{"formula": "isolated slab of 9 cation layers cut parallel to the (010) plane of β-Ga2O3 (space group C2/m)", "case": "clean slab, indexed to a 12.2 × 3.0 × 5.8 Å bulk cell", "xc": "r2SCAN on r2SCAN+rVV10 geometries", "remark": "not checked against measurements", "surface energy (mean of both faces) [J/m2]": 1.63, "energy relative to the bulk β (C2/m) phase [meV per cation]": 391.5, "magnitude of the difference between its faces' vacuum levels [eV]": 0.00}
{"formula": "freestanding (110) film of cubic-phase CeO2 (fluorite, space group Fm-3m) with a thickness of 8 cation layers", "case": "after adsorption of 4 HF per 42 Å² on each of the two surfaces", "xc": "r2SCAN+rVV10", "remark": "not checked against measurements", "surface energy (mean of both faces, relative to the crystal and free HF at 0 K) [J/m2]": -0.96, "energy relative to the bulk cubic (fluorite, Fm-3m) phase and free HF at 0 K [meV per cation]": -312.0, "energy change from the bare film (per HF taken up, negative if favorable) [eV]": -1.556}
{"formula": "m-Hf0.5Zr0.5O2 (010) slab in vacuum (P21/c, 6 cation layers)", "case": "Hf planes alternating with Zr planes, each surface with 1 excess O bound as peroxo species per 27 Å² cell", "xc": "one-shot HSE06 on r2SCAN+rVV10 orbitals and geometries", "remark": "not checked against measurements", "surface energy (mean of both faces, relative to the crystal and free O2 at 0 K) [J/m2]": 1.42, "energy relative to the bulk monoclinic (P21/c) phase and free O2 at 0 K [meV per cation]": 393.4, "energy change from the bare film (per O added as a peroxide, taking up O2, negative if favorable) [eV]": 0.113, "change in ionisation energy from the bare film (from the bulk band edge, mean of both faces) [eV]": -0.04}
{"formula": "tungsten disilicide", "case": "(3 2 -3) face, C11b structure, unreconstructed, vicinal to (110)", "xc": "RPBE on rescaled PBEsol geometries", "remark": "not checked against measurements", "surface energy [J/m2]": 2.27}